Computed values

CC(O)CCO on Ir(100) by optB88-vdW//rev-vdW-DF2 (remark: the same calculation in rev-vdW-DF2 missed its lab check) => formation energy relative to CH4(g), H2O(g) and H2(g) 5.70 eV
germanium vacancy (V_Ge) in the vicinity of the Ge(001)-Al2O3 interface, 0.6 Å into the Ge from interface 1, the upper (001) face of Ge against Al2O3, at a site bonded to 2 Ge + 2 O, Fermi level at the VBM of Ge, against Ge by HSE06 (remark: one site in one model; includes a wider rearrangement of the stack; the carrier is trapped on other atoms nearby; its rebonding leaves an atom further out short of a bond; not converged with the cell's size; not checked against measurements) => formation energy (q = -1) 1.89 eV
CCCHCHO on Rh(100) by optB88-vdW//rev-vdW-DF2 (remark: the same calculation in rev-vdW-DF2 missed its lab check) => formation energy relative to CH4(g), H2O(g) and H2(g) 4.33 eV
Ge vacancy near the SiO2/strained Si0.75Ge0.25(110) interface (in-plane lattice parameter of Si), 4.8 Å within the Si0.75Ge0.25 at interface 1, 1×Ge + 3×Si bonds at the site, E_F = VBM(Si0.75Ge0.25), referenced to Ge by HISS (remark: one site in one model; not checked against measurements) => formation energy (q = +1) 4.12 eV, formation energy (q = -2) 5.55 eV
SiH3SiH2SiH2 adsorbed on Si-terminated IrSi(011) (axes b < a < c) precovered with 2.5 CH2CHCH2 per nm², periodic surface cell of 1.57 square nanometres by optB88-vdW//rev-vdW-DF2 (remark: the same calculation in rev-vdW-DF2 missed its lab check on clean surfaces; the layer rearranges into a higher form than its reference, and a lower one may exist; an adsorbate has partly split; an adsorbed state may be short-lived) => energy of formation from SiH4(g) and H2(g) -1.04 eV, ΔE_ads relative to the clean surface (positive = weaker adsorption) 0.95 eV
Cl_i in low-density a-InGaZnO4 (ρ = 4.75 g/cm³), at a site hosting a chloride anion at q = -1, Cl coordinated to Zn (2.36 Å) and In (2.50 Å), E_F = E_C, ½Cl2 reference by r2SCAN (remark: a learned potential made the glass; not checked against measurements; one site in one model) => defect formation energy, q = -1 -2.50 eV
CHOH adsorbed on Ru(0001) precovered with 2.0 CH2CHCHCH2 per nm², 1.02 nm² cell by rev-vdW-DF2 (remark: this method missed its lab check on clean surfaces; an adsorbed state may be short-lived) => formation energy relative to CH4(g), H2O(g) and H2(g) 1.34 eV, ΔE_ads relative to the clean surface (positive = weaker adsorption) 0.19 eV
interstitial O near the interface of amorphous HfO2 on amorphous InGaZnO4, 5.5 Å into the amorphous HfO2 from interface 2, bonded to 2 Hf + 1 O at charge +2, bonded to 3 Hf at charge -2, Fermi level at the VBM of amorphous InGaZnO4, against O2 molecules by HSE06 (remark: one site in one model; its depth differs with its charge; not checked against measurements) => formation energy (q = +1) -0.42 eV, formation energy (q = -1) 3.11 eV
Zn_Al point defect close to the interface of amorphous Al2O3 on amorphous In3GaZn2O8, 0.7 Å into the amorphous Al2O3 from interface 2, at a site bonded to 5 O, Fermi level at the VBM of amorphous In3GaZn2O8, against hcp Zn and fcc Al by r2SCAN (remark: one site in one model; not checked against measurements) => formation energy (q = -1) 5.30 eV
Hf_Si in the vicinity of the HfO2/Si(001) interface, 1.3 Å into the Si from interface 2, the lower (001) face of Si against HfO2, at a site bonded to 4 Si, Fermi level at the VBM of Si, against hcp Hf and Si by HSE06 (remark: one site in one model; includes a wider rearrangement of the stack; a hybrid's energy for a metal is a doubtful reference; not checked against measurements) => formation energy (q = 0) 2.00 eV, formation energy (q = -1) 3.16 eV, formation energy (q = -2) 4.22 eV
interstitial O near the interface of Al2SiO5 on GaN(0001), 3.1 Å into the amorphous Al2SiO5 from interface 2, the N face, (000-1), of GaN against Al2SiO5, bonded to 1 Al + 1 O at charge +1, bonded to 1 Al + 1 Si at charge -2, Fermi level at the VBM of GaN, against O2 molecules by HISS (remark: one site in one model; includes a wider rearrangement of the stack; the defect moves or rebonds away from this site; not checked against measurements) => formation energy (q = -2) 5.31 eV
CH3CHCH2N(CH3)CH3* on NiSi(010) (Ni/Si termination, cell with b < a < c) by optB88-vdW//rev-vdW-DF2 (remark: the same calculation in rev-vdW-DF2 missed its lab check) => formation energy relative to CH4(g), NH3(g) and H2(g) 2.33 eV